{"compound": "EuHI", "space_group": "P4/nmm", "method": "r2SCAN with spin–orbit coupling", "orbital moments (spins along c, Eu) [μB]": -0.038, "orbital moments (spins along c, I) [μB]": 0.004, "orbital moments (spins along a, Eu) [μB]": -0.027}
{"compound": "I4/mmm Bi2O2Te(112) on Cmce Ba2PdF6(111)", "method": "r2SCAN+rVV10 with HSE06 band edges", "conduction offset (film less substrate) [eV]": -1.22}
{"compound": "Mn2FeSn3", "space_group": "Cmmm", "method": "r2SCAN meta-GGA", "sizes of spin moments (with spin-orbit coupling, Mn) [μB]": 3.32, "sizes of spin moments (with spin-orbit coupling, Fe) [μB]": 2.54}
{"compound": "monoclinic Fr2Te5", "space_group": "C2/m", "method": "r2SCAN+rVV10 shifted to the HSE06 gap", "direct absorption at 589 nm [per μm]": 24}
{"compound": "suolunite (Ca2Si2O5(OH)2·H2O)", "space_group": "Fdd2", "system": "at 300 K", "method": "r2SCAN meta-GGA", "heat capacity weighted anharmonic linewidth percent of frequency": 3.3}
{"compound": "tetragonal CuFeSrAs2", "space_group": "I-4m2", "method": "r2SCAN with spin–orbit coupling", "orbital moments (spins along [1 −1 0], Fe) [μB]": 0.068, "orbital moments (spins along [110], Fe) [μB]": 0.067}
{"compound": "tetragonal Sn4IrNi", "space_group": "P4/mmm", "system": "193Ir Mössbauer parameters", "method": "r2SCAN meta-GGA", "quadrupole splitting (Ir) [mm/s]": 0.73, "field gradient Vzz (Ir) [×10²¹ V/m²]": 4.72, "field gradient's asymmetry (Ir)": 0.00}
{"compound": "BaZrN2", "space_group": "P4/nmm", "system": "Nb on Zr's site, in the growth that favours it most", "method": "r2SCAN with HSE06 band edges", "remark": "further charges may be stable", "formation energy with Fermi level in mid gap [eV]": -0.55}
{"compound": "orthorhombic Gd3NbO7(100)/monoclinic Cu2GeS3(010) heterojunction", "method": "r2SCAN+rVV10 with HSE06 band edges", "remark": "4f levels left out", "valence offset (film less substrate) [eV]": -2.70, "conduction offset (film less substrate) [eV]": 0.33}
{"compound": "MgNiW2O8", "space_group": "P1", "method": "r2SCAN+U", "rms displacement along one axis at 298 K (Mg) [Å]": 0.077, "rms displacement along one axis at 298 K (Ni) [Å]": 0.071, "rms displacement along one axis at 298 K (W) [Å]": 0.059, "rms displacement along one axis at 298 K (O) [Å]": 0.078}
{"compound": "tetragonal TaAs(001)/orthorhombic Bi2TeO6(010)", "method": "r2SCAN+rVV10", "remark": "this method failed a lab check: work of separation", "work of separation [J/m²]": 1.96}
{"compound": "HfGeTe", "space_group": "P4/nmm", "system": "electrons", "method": "r2SCAN with spin–orbit coupling", "remark": "The undoped crystal's own electrons and holes change the coefficient by 10 μV/K or more up to 10²¹ per cm³ at 300 K, up to 10²¹ at 600 K and up to 10²¹ at 900 K, and the second set's often at heavier doping and lower temperature too. Those values, of which some even have their sign reversed, hang on the overlap, and on giving electrons and holes the same relaxation time. r2SCAN can close a real gap. HSE06 gives these bands no gap", "Seebeck coefficient at 900 K (doping 1e+18 per cm³) [μV/K]": 4, "Seebeck coefficient at 900 K (doping 1e+19 per cm³) [μV/K]": 4, "Seebeck coefficient at 900 K (doping 1e+20 per cm³) [μV/K]": 4, "Seebeck coefficient at 900 K (doping 1e+21 per cm³) [μV/K]": 6}
{"compound": "Zr3Fe8Ir", "space_group": "R3m", "method": "r2SCAN with spin–orbit coupling", "orbital moments (spins along c, Ir) [μB]": 0.192, "orbital moments (spins along a, Ir) [μB]": 0.173}
{"compound": "monoclinic Al2Cs3Sb3", "space_group": "P21/m", "system": "gadolinium substitutional on cesium, site 2e at 0.96 0.25 0.6, in the growth that favours it most", "method": "r2SCAN+rVV10 with HSE06 band edges", "formation energy with Fermi level at valence band top (charge +2) [eV]": 0.61}
{"compound": "monoclinic Ga2BaGe2O8", "space_group": "P21/c", "system": "fluorine substitutional on oxygen, site 4e at 0.43 0.19 0.57", "method": "r2SCAN with HSE06 band edges", "transition level below conduction band (+1/-1) [eV]": 1.26}
{"compound": "tetragonal potassium uranate", "space_group": "I4/mmm", "system": "tantalum substitutional on uranium, in the growth that favours it most", "method": "r2SCAN with HSE06 band edges", "formation energy with Fermi level in mid gap [eV]": 0.92}